optB88-vdW//rev-vdW-DF2 run on step CCCHC(C)O* → CHCC* + CCO* on the (001) surface of η2-CuAl (b < c < a) with Al/Cu termination (remark: the same calculation in rev-vdW-DF2 missed its lab check; the surface itself rearranges; a much lower path may exist) finished: reaction barrier measured from the adsorbed reactant = 1.50 eV
a collision-limit estimate on ωB97M(2)//PBE0-D3(BJ) with Lindemann falloff run on gas-phase reaction cyclo[C(CO)CHCHCHCH] → cyclo[CCHCHCHCH] + CO (remark: not checked against measurements; the products need a change of spin) finished: upper-limit log10 k (k in s⁻¹) at 300 °C with 100 Pa of N2 as bath gas = -9.0
HSE06 (partly with r2SCAN force constants) + T-matrix and Boltzmann transport run on ZnInGaO4 in R3m, Sr on Zn's site, ordered model, neutral, 1e20 defects/cm³, averaged over directions (remark: the same calculation in r2SCAN missed its lab check; the real, disordered material conducts heat much less well; probably a little high, from the phonon mesh) finished: relative reduction in κ_ph (300 K) = 32 %, defect-induced thermal resistivity at 300 K = 19 m K/kW
ωB97M-V/C-PCM//B3LYP-D4 run on oxidation of the Ge–Si bond in GeH(SiH3)2-SiH3 (a cluster model of SiGe) by aqueous H2O2 in the presence of NH3, 3 more explicit waters, c(etchant) = 1 mol/L, etchant preassembled, oxidation in multiple steps (remark: this method missed its lab check; the change with temperature is unreliable; ωB97M-V's barriers for Ge and SiGe are far above those from measured etch rates) finished: log10 of the Eyring rate constant per bond (s⁻¹) at 80 °C and 1 M preassociated etchant = -1.0
r2SCAN+rVV10 run on α-cristobalite SiO2(101) surface with 4.9 single silanol groups per nm², band of the wag of CH2 bonded to C and N (one mode per cell) at the reacting site before the step O-Hf(NEtMe)(OH)2* + H2O → O-Hf(OH)3* + HNEtMe (earlier: Hf(NEtMe)4 binds at O-H and loses NEtMe as HNEtMe, then H2O replaces the grafted group's NEtMe with OH, releasing HNEtMe (twice)), in-plane cell area of 1.6 nm² finished: weight of the assigned motion in the band = 67 %
PBEsol on HSE06 geometries run on cubic Y2O3 in Ia-3, Zr_Y–Vac_O center, charge 0, spin 1/2, on the Y site with 6 O at a mean 2.28 Å, about C1 symmetry, nucleus: Y with 5 O at 2.22 to 2.35 Å, 3.76 Å from the atom with the most spin finished: Voronoi atomic spin population ρ = 0.039 electrons
rev-vdW-DF2 with spin-orbit coupling run on 0°-aligned MgCl2-on-SnS2 heterobilayer with AbC-BcA stacking order, stacking listed bottom to top, anions in uppercase, layers strained to a common in-plane lattice constant (remark: not checked against measurements) finished: valence-band maximum (VBM) aligned to the vacuum above the slab (at a fraction 0.28 of the Γ→M line) = -6.817 eV, proportion of the valence-band-edge state localised in layer 1 from the bottom = 100 %, proportion of the valence-band-edge state localised in layer 2 from the bottom = 0.00 %, conduction band minimum at M relative to the top vacuum level = -5.354 eV, CBM weight on layer 1 from the bottom = 99 %, CBM weight on layer 2 from the bottom = 1 %
r2SCAN+rVV10 run on ferroelectric Pca2_1 HfO2(001) film sandwiched between Mo(110) electrodes under short-circuit conditions, 8 cation planes thick, bcc Mo strained to fit the film, abrupt single-domain model, polarization counted from cubic fluorite, with 1/2 O added and 1/2 H added for each outermost cation at its top interface, polarized toward the top interface, planes counted from the interface that the polarization points away from (remark: not checked against measurements) finished: DOS(E_F) of cation plane 7 = 0.0048 per eV per cation, DOS(E_F) of cation plane 8 = 0.075 per eV per cation
r2SCAN+rVV10 run on fluorinated C-type In2O3(111), 10.1 F per nm², etch step *InF4 + HCl(g) → *InF4-Cl + H (on 1 F) (HCl splitting its H-Cl bond), simulation cell of 1.78 nm² (remark: the surface has many forms, and lower ones may exist; charges from the smooth valence density) finished: Σq_Bader (gas-derived atoms, TS) = 0.09 e
HSE06 on r2SCAN geometries run on C1 Si1 in F-43m, F_C at the C core of the Lomer edge dislocation, Burgers vector 1/2⟨110⟩, line along ⟨110⟩, glide plane (001), core structure: 5/7 ring, one defect per 12.3 Å of line (remark: the same calculation in r2SCAN missed its lab check in Si; may be much too strong, as the cell's other dislocations add to the shear; the crystal between the cell's cores is strongly sheared) finished: binding energy to the dislocation (positive = attractive) at a Fermi level 0.34 eV above the VBM = 1.09 eV, binding energy to the dislocation (positive = attractive) at a Fermi level 2.18 eV above the VBM = 2.83 eV
rev-vdW-DF2 run on S diffusion into the stepped Rh(211) surface, S areal density 1.4 nm⁻², initial state: most stable surface site, final state: most stable subsurface site no deeper than 2.15 Å (remark: not checked against measurements; the saddle leads to a state with a displaced host atom) finished: energy barrier for the entire pathway, neglecting zero-point vibrational energy = 2.92 eV
PBE0-D3(BJ)/SMD//B3LYP-D4 run on aqueous-phase reaction SiF3-SiF3 + OH⁻ (Si–Si cleavage, Si cluster model), 3 added explicit waters, c(etchant) = 1 mol/L, along the associative path (remark: this method missed its lab check) finished: free energy of activation ΔG_act (25 °C, max. rise from reactants or any prior minimum) = 47.3 kJ mol⁻¹, common logarithm of the transition-state theory (TST) rate per bond per second in 1 molar etchant at 25 °C = 4.5
r2SCAN ΔSCF on r2SCAN+rVV10 geometries run on hydroxylated anatase TiO2(001) surface (4.7 terminal OH/nm²), surface Ti atom (bonded to 5 O, and to O of the adsorbate; 1.5 Å below the adsorbate-free surface's top heavy atom) beside adsorbed atomic O, adsorbate coverage of 0.78 per nm² (remark: the real surface's full reconstruction is left out; its calibration, in a metal, may not carry over; a bond of the surface opens; less sure for a transition metal in a compound) finished: Ti 2p3/2 binding energy (referenced to the vacuum level of the adsorbate-free surface, calibrated to one measured line) = 463.15 eV
DFT-PBEsol run on Mo in Im-3m, Fe on Mo's site at the ⟨100⟩ edge dislocation, Burgers vector ⟨100⟩, line along ⟨011⟩, glide plane (011), one defect per 8.9 Å of line finished: shortest bond length of Fe at the dislocation core = 2.42 Å, net charge of Fe at the dislocation core from Löwdin population analysis = 0.31 e, separation between the most favourable binding site and the centre of the dislocation core = 1.8 Å, excess Voronoi volume of the lowest-energy site, evaluated in the undecorated dislocation core = -6.2 %
r2SCAN ΔSCF on r2SCAN+rVV10 geometries run on bare β-Ga2O3(010), C atom (in C4H10Al; bonded to 2 H, C and Al) of reacted AlEt3 (split into C4H10Al (on Ga and O) and C2H5 (on Ga)), coverage 0.73 per nm² (remark: its lab check passed, but had no case like this; the surface is metastable, as it has a lower form; other products may be lower) finished: C 1s binding energy (referenced to the vacuum level of the adsorbate-free surface, calibrated to one measured line) = 289.43 eV
transition-state theory on r2SCAN+rVV10 run on bare diamond(100), with symmetric dimers (2×1), etch step CHF3(g) → CF2 (near the surface, with no covalent bond to it) + F (on 1 C) + H (on 1 C) (CHF3 breaking its C-F bond), 1.01 nm² cell (remark: not checked against measurements; other bonds change too; r2SCAN+rVV10's magnetism here may be an artefact) finished: log base 10 of the number of barrier crossings per second per open site from the gas at 25 °C and 1 Torr = -21.5, log base 10 of the number of barrier crossings per second per open site from the gas at 250 °C and 1 Torr = -11.5, log base 10 of the number of barrier crossings per second per open site from the gas at 600 °C and 1 Torr = -5.9, log base 10 of the per-second reaction rate constant of the adsorbed species at 25 °C = -14.9, log base 10 of the per-second reaction rate constant of the adsorbed species at 250 °C = -3.5, log base 10 of the per-second reaction rate constant of the adsorbed species at 600 °C = 2.6